{"compound": "Al(CH3)2Cl adsorbed on Al-terminated θ-CuAl2(001) precovered with 2.2 acac per nm²", "system": "1.83 nm² cell, acac: acetylacetonate", "method": "RPBE//rev-vdW-DF2", "remark": "the same calculation in rev-vdW-DF2 missed its lab check on clean surfaces; the surface itself rearranges; the layer has a lower arrangement that the search missed", "chemisorption or physisorption energy (negative if bound) [eV]": 0.12}
{"compound": "H2 on CH2CHCH2-precovered Rh(111) (3.0 CH2CHCH2/nm²)", "system": "1.01 nm² surface supercell", "method": "rev-vdW-DF2", "remark": "this method missed its lab check on clean surfaces; an adsorbed state may be short-lived; it may split as it lands", "chemisorption or physisorption energy (negative if bound) [eV]": -0.30, "shift in adsorption energy vs. the clean surface (positive if weaker) [eV]": 0.16}